DFT results

r2SCANh run on Sc5AsS6 (P1) finished: computed least direct gap = 1.86 eV, computed band gap with spin-orbit coupling = 1.31 eV, density = 3.20 g/cm³, energy above competing phases = 35 meV/atom
HSE06 run on Sr3LaTa3O11(O2) (P1) finished: computed least direct gap = 4.94 eV
HSE06 run on CrWO6 (P21/c) finished: computed least direct gap = 3.41 eV, computed band gap with spin-orbit coupling = 3.34 eV
HSE06 run on As4S3 (R3m) finished: computed least direct gap = 3.07 eV, computed band gap with spin-orbit coupling = 2.62 eV